| formula | symmetry | method | result |
|---|---|---|---|
| Mn2CsP2 | I4/mmm, #139 | DFT-r2SCAN | linear strain along a (%) per 1% increase in volume 0.26; % change in c per 1% change in cell volume 0.48 |
| hexagonal InGaO3 | P63/mmc | DFT-r2SCAN | linear strain along a (%) per 1% increase in volume 0.32; % change in c per 1% change in cell volume 0.35 |
| ScFeC2 | P4/nmm | DFT-r2SCAN | linear strain along a (%) per 1% increase in volume 0.34; % change in c per 1% change in cell volume 0.31 |
| Bi2Pd2Sr | P4/nmm, #129 | r²SCAN+rVV10 | linear strain along a (%) per 1% increase in volume 0.40; % change in c per 1% change in cell volume 0.20 |
| ilmenite-type ZnSiO3 | R-3, #148 | DFT-r2SCAN | linear strain along a (%) per 1% increase in volume 0.26; % change in c per 1% change in cell volume 0.48 |
| In2BP3O12 | P6_3/m, #176 | DFT-r2SCAN | linear strain along a (%) per 1% increase in volume 0.38; % change in c per 1% change in cell volume 0.24 |
| MAX-phase GaV2C | - | DFT-r2SCAN | linear strain along a (%) per 1% increase in volume 0.35; % change in c per 1% change in cell volume 0.29 |
| Pt3In2 | P63/mmc | DFT-r2SCAN | linear strain along a (%) per 1% increase in volume 0.26; % change in c per 1% change in cell volume 0.49 |
| In2La | Imma, #74 | DFT-r2SCAN | linear strain along a (%) per 1% increase in volume 0.22; axial strain ε_b (%) at a volume strain of 1% 0.35; % change in c per 1% change in cell volume 0.43 |
| YPtGa | Pnma | DFT-r2SCAN | linear strain along a (%) per 1% increase in volume 0.50; axial strain ε_b (%) at a volume strain of 1% 0.24; % change in c per 1% change in cell volume 0.26 |
| Ga4Nb5 | P6_3/mcm, #193 | DFT-r2SCAN | linear strain along a (%) per 1% increase in volume 0.33; % change in c per 1% change in cell volume 0.34 |
| Ta2O5 | Pmmn, #59 | DFT-r2SCAN | linear strain along a (%) per 1% increase in volume 0.33; axial strain ε_b (%) at a volume strain of 1% 0.27; % change in c per 1% change in cell volume 0.40 |
| C12H16CoN2O8 | Imm2, #44 | r²SCAN+rVV10 | linear strain along a (%) per 1% increase in volume 0.31; axial strain ε_b (%) at a volume strain of 1% 0.61; % change in c per 1% change in cell volume 0.08 |
| ordered Hf0.75Ti0.25N | R-3m, #166 | DFT-r2SCAN | linear strain along a (%) per 1% increase in volume 0.33; % change in c per 1% change in cell volume 0.34 |
| Pd2Mg | Pnma, #62 | DFT-r2SCAN | linear strain along a (%) per 1% increase in volume 0.36; axial strain ε_b (%) at a volume strain of 1% 0.25; % change in c per 1% change in cell volume 0.39 |
| Ag2CaO4 | I4_1/a, #88 | DFT-r2SCAN | linear strain along a (%) per 1% increase in volume 0.41; % change in c per 1% change in cell volume 0.17 |
| ZnAgMg4 | I422, #97 | DFT-r2SCAN | linear strain along a (%) per 1% increase in volume 0.35; % change in c per 1% change in cell volume 0.30 |
| monoclinic Al2Y4O9 | - | DFT-r2SCAN | linear strain along a (%) per 1% increase in volume 0.34; axial strain ε_b (%) at a volume strain of 1% 0.32; % change in c per 1% change in cell volume 0.35 |
| Fe3Zr2Ge | P6_3/mmc, #194 | DFT-r2SCAN | linear strain along a (%) per 1% increase in volume 0.31; % change in c per 1% change in cell volume 0.38 |
| BaSc2F8 | C2/m | DFT-r2SCAN | linear strain along a (%) per 1% increase in volume 0.28; axial strain ε_b (%) at a volume strain of 1% 0.36; % change in c per 1% change in cell volume 0.33 |
| Sn2CdBeP4 | I-4, #82 | DFT-r2SCAN | linear strain along a (%) per 1% increase in volume 0.35; % change in c per 1% change in cell volume 0.30 |
| Ga4V2Sc | I4/mmm, #139 | DFT-r2SCAN | linear strain along a (%) per 1% increase in volume 0.30; % change in c per 1% change in cell volume 0.41 |
| V3SrO7 | Pmmn, #59 | r²SCAN+U | linear strain along a (%) per 1% increase in volume 0.08; axial strain ε_b (%) at a volume strain of 1% -0.03; % change in c per 1% change in cell volume 0.95 |
| In5CoCe | P4/mmm, #123 | DFT-r2SCAN | linear strain along a (%) per 1% increase in volume 0.37; % change in c per 1% change in cell volume 0.26 |